First-principles data

Formula	Space group	System	Theory	Remark	ΔEf [eV]
IrB₃	No. 194	neutral B monovacancy (6-fold site), 32-atom cell, Ir-rich	PBEsol	-	0.72
Ti₂Zr₂MoC₅	No. 160	neutral antisite Zr on the Mo sublattice, 40-atom cell, from the pure elements	PBEsol	-	-1.58
ZrTiV₂Si₈	No. 1	neutral Si monovacancy (next to 6 Si, 2 Ti, 2 V and 2 Zr), 36-atom cell, from the pure elements	HSE06	doubtful: it includes the strain energy of another functional's geometry	0.22
PdGaO₂	No. 194	neutral H interstitial, 32-atom cell, from the pure elements	PET-OMAD-S (machine-learned potential)	-	-0.45